Calculated properties

Within DFT (PBEsol), ordered Ga0.5Al0.5Sb (Pm, monoclinic) is found to have a computed band gap of 0.39 eV.